First-principles data

Compound  Case  Method  Remark  Initial-state contribution to the Zn 1s binding energy shift from the average over Zn atoms in the defect-free film [eV]  Initial-state zinc 1s core-electron binding energy minus that of the same atom without the defect [eV]
amorphous gallium zinc oxide with an atomic Ga:Zn ratio of 2:1  Zn atom (bonded to 4 O; 3.31 Å from the defect) at interstitial H (charge -1; as a hydroxyl; nearest metals Ga at 2.4 Å, Zn at 2.5 Å, Ga at 2.7 Å, Zn at 2.8 Å and Ga at 2.9 Å)  r2SCAN  not checked against measurements; a learned potential made the glass; metals trap two of the electrons; includes a lasting rearrangement of the glass; without the cell's charged background, about 0.2 eV higher per unit of positive charge; with the core hole its sign may differ  0.16  0.20